## Si–O bond cleavage in the silicon oxynitride cluster model Si(OSiH3)2(NH2)-OSiH3 by H3PO4 in aqueous solution, 3 additional explicit water molecules, 1 M etchant, associative pathway, not the lowest path found
r²SCAN-D4/SMD//B3LYP-D4 results
remark: this method missed its lab check
maximum Gibbs energy rise from the reactants or any minimum to a later transition state at 25 °C: 56.6 kJ/mol

## adsorbate-free α-Al2O3(0001) surface, reaction H2 → H* + H* (dissociative adsorption), slab model with a 1.37 nm² lateral cell
transition-state theory on r²SCAN+rVV10 results
remark: this method missed its lab check on barriers
log10 of the reaction rate per free site in s⁻¹ from the gas at 1 Torr and 100 °C: -3.7
log10 of the reaction rate per free site in s⁻¹ from the gas at 1 Torr and 200 °C: -2.2
log10 of the reaction rate per free site in s⁻¹ from the gas at 1 Torr and 300 °C: -1.2
log10 of the reaction rate per free site in s⁻¹ from the gas at 1 Torr and 400 °C: -0.5
log10 of the rate coefficient in s⁻¹ for crossing the barrier out of the adsorbed state at 100 °C: 2.3

## the gas-phase dissociative electron attachment e⁻ + IrF3Cl → IrF3⁻ + Cl
PBE0-D3(BJ)//ωB97X-D3(BJ) results
remark: not checked against measurements; a ground state's spin is unsure
thermochemical threshold at 0 K: 0.18 eV

## pristine Ru(0001), C atom (in C4H11OSi; bonded to 2 H, O and C) of reacted SiMe3(OEt) (split into C4H11OSi (on Ru) and CH3 (on Ru)), coverage = 0.99/nm2
PBEsol ΔSCF on r²SCAN+rVV10 geometries results
remark: not checked against measurements; other products may be lower
core-level C 1s binding-energy shift (relative to C bonded to 2 H, O and C in gaseous SiMe3(OEt), after adding the adsorbate-free surface's work function): -1.21 eV

## one Co atom on substrate-free monolayer 1H-WS2 with a W-centred vacancy including three of its first-shell S atoms (cut from the top face)
r²SCAN+rVV10 results
remark: this method missed its lab check
binding strength at the deepest site, measured from the isolated atom (positive if bound): 5.26 eV
saddle-point energy for passing through, measured from the free-atom limit: -5.23 eV
most favorable site energy measured from bulk cobalt: -0.37 eV
energy at the through-sheet saddle point with respect to bulk cobalt: -0.33 eV
energy of the most strongly bound site measured from the adatom state on the pristine sheet: -3.12 eV
energy at the through-sheet saddle point with respect to an adatom on the defect-free sheet: -3.08 eV

## gaseous MoCl5 in the saturated vapor over solid Mo2Cl10, molecular crystal in the P-1 structure, primitive cell of 1 formula unit
r²SCAN-D4//rev-vdW-DF2 results
remark: the same calculation in rev-vdW-DF2 missed its lab check on differences between like compounds; melting and decomposition are ignored; the crystal has an imaginary mode; the crystal's vibrations may need more k-points; the crystal's electronic state is unsure
y_i at T_sat(1 Torr): 1

## single Ni adatom on a freestanding 1T-SnSe2 monolayer
r²SCAN+rVV10 results
remark: not checked against measurements
binding energy of the free neutral atom to the sheet (positive if bound): 4.51 eV

## isolated Mo adatom on Mo(110) with 0.25 ML of Ag substituted into the surface layer
r²SCAN+rVV10 results
remark: the added element's arrangement is assumed
energy change on exchange with a surface atom: -1.949 eV